DFT results

Crystal & Symmetry & Case & Functional & Remark & Result \\
\hline
PbFeRu$_2$(110) surface & Fm-3m & 11.0-Å-thick slab & DFT (PBEsol) & - & work function 4.48 eV \\
Pt$_3$TaSSe$_7$ & P3m1 & neutral v$_\text{Pt}$ (site 3 of 3), periodic cell with 36 atoms & DFT (PBE) & - & density of states within about 0.4 eV of the Fermi level 0.471 states/eV per atom \\
YScN2 & - & (110) film, about 10 Å thick ({100} on the underlying cubic axes), with Ga for the outermost Y & hybrid DFT (HSE06) & - & electron affinity 4.32 eV \\
AlGa$_2$BSb$_4$ & R3m & neutral v$_\text{Ga}$ (site 2 of 2), periodic cell with 32 atoms & DFT (PBEsol) & - & density of states within about 0.4 eV of the Fermi level 0.219 states/eV per atom \\
trilithium hexafluoroferrate & P-31m & neutral v$_\text{Li}$ (site 1 of 2), periodic cell with 30 atoms & WC & - & net spin moment of the cell 14 μB; largest spin moment on one atom 3.833 μB \\
LiInO2 & I41/amd & - & PBE+rVV10L & doubtful: it includes the strain energy of another functional's geometry & formation energy -1.78 eV/atom \\
Ta$_2$HfC$_3$(10-10) surface & P-3m1 & 11.0-Å-thick slab & DFT (PBE) & doubtful: it includes the strain energy of another functional's geometry & surface energy 3.84 J/m2 \\
Al$_2$InSe$_2$S & - & ultrathin sheet & DFT (PBEsol) & doubtful & ionization energy 5.85 eV \\